Computed values

[PBEsol] Si: the Si(001) surface with 1 N, 2 O and 2 H added, structure 5270a7: energy from the start = -0.57 eV